First-principles data

Calculations on a two-dimensional crystal of ordered Sn0.5Ge0.5Te (No. 160) (number of layers: 1) with TASK (remark: doubtful) yield an electron affinity (EA) of 3.79 eV.
With HSE06, we obtain for an indium substitutional on aluminum (In_Al) in Al2AuCa (No. 63) (1/16 substitution) a density of states N(E) averaged over approximately EF ± 0.4 eV of 0.265 states/eV per atom.
With HSE06, we obtain for As substituting for S (site 2 of 2) in RbAg3S2 (C2/m) (1 in 12) a calculated widest band gap in the vicinity of the Fermi level of 0.755 eV and a calculated electronic gap between occupied and empty levels of 0.000 eV.
Calculations on a chlorine substitutional on sulfur (Cl_S) (site 3 of 3) in AlNiY3S7 (No. 173) (1/14 substitution) with HSE06 yield a calculated electronic gap between occupied and empty levels of 1.405 eV, a total magnetization of the cell of 3 Bohr magnetons and a max. atomic spin moment ms of 1.453 Bohr magnetons.
With OFR2, we obtain for MgKSbBr2Cl4 (No. 5) a volume of 29.7 Å^3/atom.
Calculations on ordered Sn0.5Si0.5 (No. 8) with optB88-vdW (remark: doubtful: it includes the strain energy of another functional's geometry) yield an enthalpy of formation of 0.16 eV/atom.
Calculations on a (10-11)-oriented hcp Ru surface (8.2 Å slab) with EAM (force field) yield an E_surf of 2.98 J m-2.
With HSE06@PBE, we obtain for a (010)-oriented Ga6PAs5 surface (No. 8) (17.9 Å slab) a calculated band gap of 1.51 eV.
With HSE06, we obtain for a (101)-oriented La4Ca3 surface (No. 139) (11.1 Å slab) a density of states N(E) averaged over approximately EF ± 0.2 eV of 1.003 states/eV per atom.
With r2SCAN-L, we obtain for Rh5Ru7 (No. 187) an enthalpy of formation of 0.00 eV/atom.
Calculations on Li4S3OH4 (No. 6) with PBEsol yield an enthalpy of formation of -0.98 eV/atom.
As measured, undoped ZnS (2H, P63mc) has a band gap of 3.91 eV (2 K, gap at Gamma). Calculations on a carbon substitutional on zinc (C_Zn) in wurtzite ZnS (No. 186) (1/24 substitution) with LDA yield a calculated widest band gap in the vicinity of the Fermi level of 1.368 eV and a calculated electronic gap between occupied and empty levels of 0.369 eV.
Calculations on the (10-10) surface of Zn6Se5Te (P31m) (18.1 Å film) with PBEsol+D3 yield a calculated minimum direct band gap of 1.488 eV.
With PBEsol+DMFT, we obtain for PdCo (No. 156) a largest long-lived d-shell local moment in the paramagnetic state of 1.397 Bohr magnetons and a largest instantaneous d-shell moment m_inst of 1.854 Bohr magnetons.
With r2SCAN+D3(BJ), we obtain for a sheet of InGaSTe (R3m) (1 layer) (remark: doubtful) an electron affinity (EA) of 4.25 eV.
Calculations on a two-dimensional crystal of BiSbTe3 (No. 160) (number of layers: 1) with r2SCAN+D3(BJ) (remark: doubtful) yield an ionization potential of 5.30 eV.